DFT results

Task: estimate the DD-r2SCAN result for F on O's site next to a vacancy of O in α-quartz SiO2 in P3221 (net spin 0 μB at charge +3 and 1 μB at charge +2, in a metastable form at charge +2) (remark: one charge is never the lowest (negative U); the pair isn't bound at some charges; an unsure charge correction; one vibration describes it poorly; other motions may carry the capture; the carrier changes its orbital on the way; from an extrapolated curve; such barriers missed their lab check, and real ones can be far lower).
Answer: Marcus barrier height for hole trapping at the defect with charge +2 0.13 eV

Task: estimate the HISS result for the fluorine-vacancy pair (F_{O}–V_{Ga}) in monoclinic Ga2O3 (Ga site with 4 O neighbours at a mean 1.84 Å and O site with 3 Ga neighbours at a mean 1.91 Å, magnetic moment 3 μ_B at q = +1 and 2 μ_B at q = 0, metastable configuration at q = +1) (remark: the carrier changes its orbital on the way; the host also self-traps holes; such barriers missed their lab check, and real ones can be far lower).
Answer: Marcus barrier height for hole trapping at the defect with charge 0 0.03 eV

Q: What does HISS give for the aluminum-aluminum pair (Al_{Hf}–Al_{Hf}) in m-HfO2 (total magnetic moment 0 μB for q = 0 and 1 μB for q = -1, metastable configuration at q = -1) (remark: a lower electronic state was found; one charge is never the lowest (negative U); one vibration describes it poorly; the host also self-traps holes; from an extrapolated curve; such barriers missed their lab check, and real ones can be far lower)?
A: The Marcus barrier height for hole trapping at the defect with charge -1 is 0.12 eV.

Q: What does r²SCAN give for interstitial W in alpha-Al2O3 in R-3c (net spin 2 μB at charge +2 and 1 μB at charge +1) (remark: such barriers missed their lab check, and real ones can be far lower)?
A: The Marcus barrier for electron capture in charge state +2 is 0.41 eV.

Q: What does HISS give for the carbon-vacancy pair (C_{Si}–V_{Si}) in 4H-CSi (hexagonal and quasi-cubic Si sites, net spin 0 μB at charge 0 and 1 μB at charge -1, metastable configuration at charge -1) (remark: the spin is unsure; may be a broken-symmetry spin state; other motions may carry the capture; such barriers missed their lab check, and real ones can be far lower)?
A: The Marcus barrier for electron capture in charge state 0 is 0.91 eV.